First-principles data

| Crystal | Symmetry | Case | Method | Remark | Result |
|---|---|---|---|---|---|
| Hg₂Zn₃S₅ | R3m | - | PBEsol | - | formation energy -0.5 eV/atom |
| LaCo₂In₂B | P4/mmm | - | HSE06 | doubtful | lowest optical phonon at the zone centre (negative if imaginary) 71.84 cm⁻¹ |
| CN₆O | Pnma | at p = 4 GPa | r²SCAN+D3(BJ) | without LO-TO splitting | highest zone-center phonon 2304 cm-1 |
| L12 TiPd₃ | Pm-3m | (111)-plane biaxial strain: -0.75% | HISS | without LO-TO splitting | highest zone-center phonon 235 cm-1 |